{"compound": "Y3Ga3Al2O12 garnet", "system": "temperature: 600", "method": "Boltzmann equation in r2SCAN", "mean lattice thermal conductivity in r2SCAN at 600 K [W/(m K)]": 4.8, "lattice thermal conductivity in its worst direction at 600 K by the Boltzmann equation in r2SCAN [W/(m K)]": 4.82, "ratio of the best direction's lattice thermal conductivity to the worst's at 600 K by the Boltzmann equation in r2SCAN": 1.00, "mean width of the phonons, as a share of their frequency, at 600 K by the Boltzmann equation in r2SCAN [%]": 3.40, "share of the lattice thermal conductivity that is tunnelling between modes at 600 K by the Boltzmann equation in r2SCAN [%]": 25.22}
{"compound": "SiO2", "space_group": "No. 122", "system": "temperature: 600", "method": "Boltzmann equation in r2SCAN", "mean lattice thermal conductivity in r2SCAN at 600 K [W/(m K)]": 5.3, "lattice thermal conductivity in its worst direction at 600 K by the Boltzmann equation in r2SCAN [W/(m K)]": 5.11, "ratio of the best direction's lattice thermal conductivity to the worst's at 600 K by the Boltzmann equation in r2SCAN": 1.04, "mean width of the phonons, as a share of their frequency, at 600 K by the Boltzmann equation in r2SCAN [%]": 5.60, "share of the lattice thermal conductivity that is tunnelling between modes at 600 K by the Boltzmann equation in r2SCAN [%]": 15.00}